Simulation summary

Formula & Case & Functional & Remark & Result \\
\hline
oxygen interstitial in low-density a-InGaZnO$_4$ with a density of 4.75 g cm⁻³ & mean value over the sites & HSE06 (relaxed in HSE06) & a learned potential made the glass; not checked against measurements; a lower hop is often missed & lowest single-hop barrier (charge -2, the spare oxide ion moves on) 0.73 eV \\
interstitial hydrogen in amorphous indium hafnium zinc oxide (In:Hf:Zn = 3:1:2) & mean value over the sites & DFT-r2SCAN & a learned potential made the glass; not checked against measurements & lowest single-hop barrier (charge +1, the proton moves to another O) 0.65 eV \\
interstitial hydrogen in amorphous indium tin zinc oxide (In:Sn:Zn = 3:1:2) & mean value over the sites & DD-PBE0 & a learned potential made the glass; not checked against measurements; only 6 of 18 sites gave a value; in r2SCAN it would probably ionise first at some sites; a larger cell would probably lower r2SCAN's barrier at most sites & lowest single-hop barrier (charge -1, from H on metal to a hydroxyl) 0.86 eV \\
interstitial hydrogen in amorphous indium silicon zinc oxide (In:Si:Zn = 3:1:2) & mean value over the sites & DFT-HSE06 & a learned potential made the glass; not checked against measurements; in r2SCAN it would probably ionise first at some sites & lowest single-hop barrier (charge -1, H moves among the metals) 0.85 eV \\